DFT (PBEsol) gives Sc3PdNi2 (space group P4/mmm) an elastic constant C33 of 169.4 GPa, an elastic constant C44 of 50.88 GPa, a Drude plasma energy (mean over directions) of 6.064 eV, a Drude plasma energy (in the basal plane) of 6.072 eV, a Drude plasma energy (along c) of 6.048 eV and a resistivity times mean free path, ρλ (mean over directions) of 7.946 10⁻¹⁶ Ω m². r2SCAN meta-GGA gives Ta2NbWC2 (space group P3m1) a resistivity from phonons at 300 K (in the basal plane) of 18.76 μΩ cm, a resistivity from phonons at 300 K (along c) of 15.16 μΩ cm, an electron-phonon coupling constant λ of 0.366 and an electrons' mean free path at 300 K of 9.474 nm.